Calculated properties

low-density a-InGaZnO4 (ρ = 5.24 g/cm³), O atom (neighbours Zn at 1.91 Å (which has 4 O), In at 2.10 Å (5 O), Zn at 2.10 Å (4 O), In at 2.22 Å (5 O)), defect-free, melt-quenched sample 4, broadened by 1 eV, energy scale aligned to the experimental peak of ZnO
functional: r²SCAN with a full core hole
remark: not checked against measurements; a learned potential made the glass
peak cross-section of the O K-edge absorption (1st of 3 peaks): 1.05 Mb
peak cross-section of the O K-edge absorption (2nd of 3 peaks): 0.86 Mb
peak cross-section of the O K-edge absorption (3rd of 3 peaks): 0.42 Mb